Calculated properties

ferroelectric orthorhombic Hf0.5Zr0.5O2 (space group Pca21) with 1.56% of the anion sites occupied by Se (stress-free, Hf16Zr16O63Se SQS supercell, one configuration) was studied in r2SCAN+rVV10, where its effective coordination number of Se equals 3.7 and its mean bond length of Se equals 2.574 Å.